Computed values

HSE06 gives Al₅GaP₄As₂ (P3m1, #156) a calculated largest energy gap near the Fermi level of 1.854 eV and a calculated highest occupied to lowest unoccupied eigenvalue gap of 1.854 eV.